Formula & Case & Theory & Remark & Harmonic vibrational frequency (intensity-weighted average) [cm-1] \\
\hline
SiO$_2$ (amorphous, surface OH: 4.1 nm⁻²) & band of the C-H stretch of CH3 bonded to N (2 modes per cell) at the reacting site before the step O-H* + O-SiMe2(NMe2)* → (O)2SiMe2* + HNMe2 (earlier: SiMe2(NMe2)2 binds at O-H and loses NMe2 as HNMe2), cell covering 1.5 square nanometres & rev-vdW-DF2 & such values missed their lab check in r2SCAN+rVV10; one small patch, and a learned potential made the glass & 2965 \\
otherwise H-covered Si(110) & band of the rock of GeH3 bonded to Si (mixed with the motion of the slab's own bonds; 2 modes per cell) at the reacting site after the step GeH4(g) → GeH3* + H* (at two bonded surface atoms (bare Si and bare Si)), 1.3 nm² cell & r2SCAN+rVV10 & the product may have lower forms & 487 \\